[DFT-r2SCAN] intermetallic La3IrIn (space group Cmmm, orthorhombic): NN La–Ir separation = 2.75 Å, NN La–In separation = 3.41 Å
[DFT-r2SCAN] intermetallic Sr2RhIrSn4 (space group Amm2, orthorhombic): NN Rh–Sn separation = 2.73 Å, NN Ir–Sn separation = 2.75 Å, NN Sr–Ir separation = 3.20 Å, NN Sr–Rh separation = 3.20 Å
[DFT-r2SCAN] Rb2AgPbF6 (rubidium silver lead fluoride) (space group I4/m, tetragonal): NN Ag–F separation = 2.28 Å, NN Pb–F separation = 2.30 Å, NN Rb–F separation = 2.93 Å
[r2SCAN+U+rVV10] KScCrCl6 (potassium scandium chromium chloride) (space group C2/c, monoclinic): NN Cr–Cl separation = 2.40 Å, NN Sc–Cl separation = 2.43 Å, NN K–Cl separation = 3.07 Å